Simulation summary

| formula | space group | system | theory | remark | result |
|---|---|---|---|---|---|
| ScTiB4 | P6/mmm | (0001) surface | DFT-r2SCAN | - | surface energy 3.47 J m-2 |
| In2Ga4O9 | P-3c1 | - | DFT-r2SCAN | - | crystal density 6.77 g/cc; energy relative to the most stable decomposition products 49 meV atom⁻¹; cohesive energy (E_coh) 4.71 eV per atom |
| hexagonal Sn8Co | P-62m | - | r²SCAN+rVV10 | - | elongation of the Wulff shape 1.44; equilibrium crystal shape (ECS) flatness 1; relative area of the most exposed facet family in the Wulff construction 48 %; mean specific surface energy of the Wulff polyhedron 0.50 J m-2; E_form (5 nm NP) 0.228 eV per atom; sphericity (Wulff construction) 0.93 |
| rhombohedral Zr4Sc3NdO14 | R-3m | - | DFT-HSE06 | 4f levels left out | calculated min. direct gap 3.84 eV |
| Sr3Sn2O7 | Cmc21 | - | a search for hops corrected in HSE06 (with a learned potential, which alone relaxed some or all structures) | - | HSE06 migration barrier of interstitial H along the lowest-energy path 0.378 eV |
| orthorhombic BeHg2Te3 | Cmc2_1 | Ne in an interstitial position (Ne_i) | r²SCAN+rVV10 | - | binding energy of an extra neon atom to the host lattice -0.51 eV; volume occupied by a single inserted Ne atom 7.7 Å^3; change in total cell magnetisation on addition of one neon atom 0.00 μ_B |
| orthorhombic Na2TeO4 | Pbcn | - | DFT-HSE06 | - | magnetization M 0.00 Bohr magnetons per atom |
| HfZn3 | Pm-3m | - | DFT-r2SCAN | - | G-modulus 40 GPa; E 108 GPa |
| Cd2AuAlS4 | Fmm2 | - | DFT-r2SCAN | - | magnetization M 0.00 Bohr magnetons per atom |
| orthorhombic NiMn2 | Immm | - | r²SCAN+rVV10 | - | G-modulus 55 GPa; E 142 GPa |
| orthorhombic AlGaInSb3 (001) surface | Imm2 | - | r²SCAN+rVV10 | - | surface energy 0.79 J m-2 |
| rhombohedral GaCu6Pd12 | R-3 | - | DFT-r2SCAN | - | V/N 13.9 Å3/atom |